Q: What does LAK give for Y3Os8B6 (Fmmm) (relaxed using the r2SCAN functional, a the shortest axis and c the longest)?
A: The ballistic-limit conductance per cross-sectional area, current crossing the (111) plane is 0.471 ×10¹⁵ S/m².

Task: estimate the PBEsol result for LaPd2Si2 (I4/mmm) (cell and coordinates from the r²SCAN meta-GGA).
Answer: ballistic-limit conductance per cross-sectional area, current crossing the (001) plane 0.734 ×10¹⁵ S/m², ballistic-limit conductance per cross-sectional area, current crossing the (100) plane 0.530 ×10¹⁵ S/m², ballistic-limit conductance per cross-sectional area, current crossing the (110) plane 0.521 ×10¹⁵ S/m², ballistic-limit conductance per cross-sectional area, current crossing the (101) plane 0.590 ×10¹⁵ S/m² and ballistic-limit conductance per cross-sectional area, current crossing the (111) plane 0.554 ×10¹⁵ S/m²

Q: What does HSE06 give for YNi4P2 (P42/mnm) (r2SCAN structure)?
A: The ballistic-limit conductance per cross-sectional area, current crossing the (001) plane is 0.429 ×10¹⁵ S/m², the ballistic-limit conductance per cross-sectional area, current crossing the (100) plane is 0.512 ×10¹⁵ S/m², the ballistic-limit conductance per cross-sectional area, current crossing the (110) plane is 0.528 ×10¹⁵ S/m², the ballistic-limit conductance per cross-sectional area, current crossing the (101) plane is 0.457 ×10¹⁵ S/m² and the ballistic-limit conductance per cross-sectional area, current crossing the (111) plane is 0.471 ×10¹⁵ S/m².

Task: estimate the PBEsol result for Hf5Ir3 (P63/mcm) (r2SCAN structure).
Answer: ballistic-limit conductance per cross-sectional area, current crossing the (0001) plane 0.507 ×10¹⁵ S/m², ballistic-limit conductance per cross-sectional area, current crossing the (10-10) plane 0.295 ×10¹⁵ S/m², ballistic-limit conductance per cross-sectional area, current crossing the (11-20) plane 0.293 ×10¹⁵ S/m² and ballistic-limit conductance per cross-sectional area, current crossing the (10-11) plane 0.461 ×10¹⁵ S/m²